With SCAN, we obtain for MgZnO2 (P-4m2) (-2% biaxial strain in the (100) plane) a conduction-band effective mass of 0.29 m_0.
With DFT (r2SCAN), we obtain for rhombohedral CaCN₂ (R3̄m, #166) a conduction-band effective mass of 0.60 m_0.
Calculations on rhombohedral NaNCO (R3m, #160) (at 5 GPa) with DFT (PBEsol) yield a conduction-band effective mass of 0.62 m_0.
As measured, unstrained SnO2 (P42/mnm) has an electron mass of 0.3 m_e (density-of-states). With LDA (VWN), we obtain for tetragonal rutile SnO₂ (+1.5% biaxial strain in the (001) plane) a conduction-band effective mass of 0.17 m_0.
Calculations on tetragonal B₃N₂As (I4̄m2, #119) with DFT (PBEsol) yield a conduction-band effective mass of 0.27 m_0.
Calculations on NaCl with DFT (PBE) yield a conduction-band effective mass of 0.40 m_0.
Calculations on rhombohedral ZnSiN₂ (R3m, #160) (-1.5% biaxial strain in the (0001) plane) with vdW-DF yield a conduction-band effective mass of 0.23 m_0.
Calculations on trigonal BeZnS₂ (P3m1, #156) with DFT (PBEsol) yield a conduction-band effective mass of 0.46 m_0.
With DFT-LDA, we obtain for hexagonal RbSnAs (P6₃mc, #186) a conduction-band effective mass of 0.13 m_0.
With PBE+D3(BJ), we obtain for AlN (+2% biaxial strain in the (0001) plane) a conduction-band effective mass of 0.29 m_0.
Experimentally, CuI (F-43m) has an electron mass of 0.33 m_e (weighted average over directions). Calculations on zinc-blende CuI with r2SCAN+D3(BJ) yield a conduction-band effective mass of 0.18 m_0.
Calculations on cubic KMgH₃ (Pm3̄m, #221) (-1.5% uniaxial strain along [111]) with PBE+D3(BJ) yield a conduction-band effective mass of 0.36 m_0.